Experiment gives unstrained PbO2 (β, P42/mnm) an optical gap of 1.7 eV. At the LDA level, pyrite-type PbO$_2$ (+3% uniaxial strain along [111], other dimensions held) shows a calculated band gap of 0.0 eV.